When triclinic Pt$_2$FeCuF$_{12}$ (space group P$\bar{1}$) is calculated with DFT (PBEsol), the maximum atom-resolved spin moment is 3.914 μB. We ran PW91 on monoclinic InSc$_5$N$_6$ (space group P2/m) and found that its electron band mass is 0.29 m_e.